First-principles data

## hexagonal AlTi₂N (P6₃/mmc), neutral N-site vacancy, Δμ_N = 0 relative to the pure element
r2SCAN+rVV10 on rescaled r2SCAN geometries results
remark: not checked against measurements
defect formation enthalpy ΔHf: 5.17 eV

## tetragonal AlTiN₂ (I4₁/amd), neutral Ti-site vacancy, reconstructed defect, one aluminum atom vacating its site to become an antisite on the titanium sublattice, elemental reference state for the missing Ti
DFT (r2SCAN) results
remark: not checked against measurements
defect formation enthalpy ΔHf: 2.19 eV

## IrAl (Pm-3m), neutral Al vacancy, removed Al referred to the pure element
RPBE on rescaled r2SCAN geometries results
remark: not checked against measurements; the real crystal is probably full of vacancies, unlike this ideal one
defect formation enthalpy ΔHf: 1.27 eV

## tetragonal Ti₂CN (I4₁/amd), neutral N-site vacancy, Δμ_N = 0 relative to the pure element
DFT (r2SCAN) results
remark: not checked against measurements
defect formation enthalpy ΔHf: 2.98 eV

## hexagonal Re (P6₃/mmc), neutral monovacancy
PBEsol on rescaled r2SCAN geometries results
remark: not checked against measurements
defect formation enthalpy ΔHf: 3.47 eV

## NiAl (Pm-3m), neutral Al vacancy, reconstructed, with one Ni atom moved from its own site to a site of Al, removed Al referred to the pure element
r2SCAN+rVV10 on rescaled r2SCAN geometries results
remark: not checked against measurements
defect formation enthalpy ΔHf: 2.35 eV

## Mo3Si (Pm-3n), neutral Si vacancy, removed Si referred to the pure element
PBEsol on rescaled r2SCAN geometries results
remark: not checked against measurements
defect formation enthalpy ΔHf: 3.92 eV

## tetragonal Al₃Ti (I4/mmm), neutral Ti-site vacancy, Δμ_Ti = 0 relative to the pure element
RPBE on rescaled r2SCAN geometries results
remark: not checked against measurements
defect formation enthalpy ΔHf: 2.40 eV

## TaB2 (P6/mmm), neutral B vacancy, removed B referred to the pure element
DFT (r2SCAN) results
remark: not checked against measurements; the real crystal is probably full of vacancies, unlike this ideal one
defect formation enthalpy ΔHf: -0.62 eV

## WSi2 (I4/mmm), neutral W vacancy, removed W referred to the pure element
PBEsol on rescaled r2SCAN geometries results
remark: not checked against measurements; vacancy energies converge slowly with the cell's size in this crystal
defect formation enthalpy ΔHf: 3.13 eV

## tetragonal Ti₂N (P4₂/mnm), neutral N-site vacancy, Δμ_N = 0 relative to the pure element
r2SCAN+rVV10 on rescaled r2SCAN geometries results
remark: not checked against measurements
defect formation enthalpy ΔHf: 4.68 eV

## Ti5Si3 (P63/mcm), neutral Si vacancy, removed Si referred to the pure element
DFT (r2SCAN) results
remark: not checked against measurements
defect formation enthalpy ΔHf: 4.09 eV